DFT results

## Y2Pd3ZnSi4 (P-4m2), +2% biaxial strain in the (001) plane, other dimensions held
HSE06 hybrid DFT results
calculated bandgap: 0.00 eV

## C$_{24}$H$_{12}$Br$_6$ (No. 2)
DFT-LDA results
calculated bandgap: 1.19 eV